## β-silicon carbide, V$_{C}$–P$_{Si}$ center, in its lowest form at each charge
r2SCAN meta-GGA results
remark: not checked against measurements
relaxation volume (charge +2, Fermi level at the valence band top): -1.1 Å³
relaxation volume (charge +2, Fermi level at the conduction band bottom): -2.0 Å³
slope of the formation energy with tensile biaxial strain in the (001) plane (charge +2, Fermi level at the valence band top): 22 meV/%
slope of the formation energy with tensile strain under uniaxial stress along [110] (charge +2, Fermi level at the valence band top, minimum over orientations): -33 meV/%
slope of the formation energy with tensile strain under uniaxial stress along [110] (charge +2, Fermi level at the valence band top, maximum over orientations): 56 meV/%

## SiH3(NMe2) adsorbed on Si0.5Ge0.5(100)-(2×1), with one H on each dimer atom, coverage 0.82 per nm², intact
HSE06-D3//r2SCAN+rVV10 results
remark: not checked against measurements; one random arrangement of the alloy
adsorption energy (negative if bound): -0.50 eV

## Sn on Ga's site with added H near the interface of amorphous SiO2 on amorphous InGaZnO4, 0.2 Å into the amorphous InGaZnO4 from interface 1
HISS results
remark: one site in one model; not checked against measurements
binding energy (positive if bound) relative to a free H atom (Fermi level at the VBM of amorphous InGaZnO4): 5.94 eV
binding energy (positive if bound) relative to a free H atom (Fermi level at mid-gap of amorphous InGaZnO4): 4.16 eV
binding energy (positive if bound) relative to a free H atom (Fermi level at the CBM of amorphous InGaZnO4): 2.39 eV

## InGaZnO$_4$ (IGZO) in #10, V$_{In}$–W$_{In}$ center, Ga and Zn ordered in rows, charge +2, spin 1, on the In site with 6 O at a mean 2.19 Å and the In site with 6 O at a mean 2.19 Å, about C2 symmetry, nucleus: W with 6 O at 1.80 to 2.07 Å, part of the defect, 5.2 Å from the atom with the most spin
DD-PBE0 on HSE06 geometries results
remark: transition-metal guests' couplings missed their lab check; the isotropic part lacks core polarization
axial ¹⁸³W hyperfine coupling b (A∥ = a + 2b): 0.01 MHz

## (2×1)-reconstructed Si(100) surface with one Si–OH and one Si–H per dimer, all Si–OH on the same side of the row, O atom (in CH4O2S, which has no bond to the surface; bonded to S) of reacted MeSO3H (split into CH4O2S (with no bond to the surface) and O (on Si)), coverage 0.85 per nm²
HSE06 ΔSCF on r2SCAN+rVV10 geometries results
remark: its lab check passed, but had no case like this; other products may be lower
core-level O 1s binding energy (from the vacuum level of the adsorbate-free surface, calibrated to one measured line): 535.33 eV

## *SiH$_2$OC(CF$_3$)(CHC(CF$_3$)(O)) dissociation to *hfac + *SiH$_2$ on Cu(111), hfac: hexafluoroacetylacetonate
rev-vdW-DF2 results
remark: this method missed its lab check
activation barrier from the adsorbed reactant: 0.62 eV

## amorphous SiO$_2$ after drying, with 1.4 free OH/nm² and exposed, strained Si centers, N atom (in C2H6N; bonded to 2 C, and to Si of the surface) of reacted Mo(NMe2)4 (split into C6H18MoN3 (on O) and C2H6N (on Si)), coverage 0.69 per nm²
HSE06 ΔSCF on r2SCAN+rVV10 geometries results
remark: not checked against measurements; one small patch, and a learned potential made the glass; the surface is metastable, as it has a lower form; other products may be lower
core-level N 1s binding-energy shift (relative to N bonded to 2 C and Mo in gaseous Mo(NMe2)4): 1.01 eV

## reaction Sn(NH$_2$)$_4$(g) + e⁻ → Sn(NH$_2$)$_3$⁺(g) + NH$_2$(g) + 2e⁻
PBE0-D3(BJ)//ωB97X-D3(BJ) results
remark: not checked against measurements; a structure keeps a stray imaginary mode
thermochemical threshold energy at 0 K: 9.58 eV

## B at the symmetric (11$\bar{2}$3)[1$\bar{1}$00] tilt GB in Ru (hcp), interstitial, 3.63 solute atoms per nm²
LAK + Landauer transport results
remark: the same calculation in r2SCAN missed its lab check on pure metals' clean boundaries; may not be converged
specific resistance added to the clean boundary's: 0.034 fΩ m²
specific resistance: 0.690 fΩ m²
mean electron reflection probability: 54.7 %
Landauer conductance per area: 0.7920 ×10¹⁵ S/m²

## adsorbate-free β-Si$_3$N$_4$(0001), C atom (in CH3; bonded to 3 H, and to Si of the surface; one of 3 alike) of reacted GaMe3 (split into Ga (on N) and 3 × CH3 (on Si)), coverage 0.67 per nm²
PBEsol ΔSCF on r2SCAN+rVV10 geometries results
remark: its lab check passed, but had no case like this; the surface is metastable, as it has a lower form; other products may be lower
core-level C 1s binding energy (from the vacuum level of the adsorbate-free surface, calibrated to one measured line): 289.49 eV

## N dangling bond (backed by three Ga) with added H near the interface of SiO2 on GaN(1-100), 0.9 Å into the GaN from interface 2
HISS results
remark: one site in one model; a lower structure may be missing; not checked against measurements
passivation reaction energy (negative if exothermic) exchanging atoms with H2 molecules (Fermi level at mid-gap of GaN): -2.67 eV

## near-interface Si dangling bond with two Si and one Ge back-bonds in the HfO$_2$/SiO$_2$/Si-strained Si$_{0.75}$Ge$_{0.25}$(001) stack, 0.4 Å into the Si0.75Ge0.25 from interface 1, the upper (001) face of Si0.75Ge0.25 against SiO2, total charge 0, reaction: Si• + H2 → Si-H + H
r2SCAN meta-GGA results
remark: one path at one site in one model; the released atom ends up bonded, not free; a higher saddle may be missing; the same calculation in HSE06 missed its lab check
energy of the transition state relative to the neutral dangling bond alone and H2 in the gas: 1.14 eV

## SiCl$_2$I adsorbate on the Ni/Si-terminated NiSi(111) facet
rev-vdW-DF2 results
net Bader charge on the adsorbate: -0.13 e
work function change on adsorption (one adsorbate per 1.16 nm²): 0.05 eV
highest harmonic wavenumber of the adsorbate: 515 cm-1

## single Ir atom adsorbed on clean NiAl(110)
r2SCAN+rVV10 results
remark: this method missed its lab check on barriers
hopping diffusion barrier in the easiest direction: 0.709 eV

## CH$_3$C(CH$_2$)CH$_2$(a) → CH$_3$C(CH)CH$_2$(a) + H(a) on the Si-terminated (110) face of Mo$_3$Si
optB88-vdW//rev-vdW-DF2 results
remark: not checked against measurements
reaction energy (each species adsorbed separately): 0.35 eV

## GaN (wurtzite), Li content 4.17% and Zr content 8.33% of cation sites, stress-free, one quasi-random Ga42Zr4Li2N48 cell, single domain
r2SCAN meta-GGA results
remark: the same calculation in r2SCAN+rVV10 missed its lab check
piezoelectric constant d33: 4.3 pm/V
piezoelectric constant d31: -2.0 pm/V
piezoelectric constant d15: -3.2 pm/V
piezoelectric constant d33,f of a clamped film (along c): 3.09 pm/V